Simulation summary

At the r²SCANh level, N_O (5-fold site) in Ba₃SrTa₂O₉ (space group P6₃/m, no. 176) (1/18 substitution) shows a calculated HOMO-LUMO energy gap ΔE_HL of 2.069 eV, a total spin magnetic moment of the cell of 1 μB and a maximum local spin moment of 0.563 μB.
At the r²SCAN+SOC level, the (100) surface of TiNb₇ (space group I4/mmm, no. 139) (6.9 Å slab) shows an E_vac − E_F of 4.68 eV.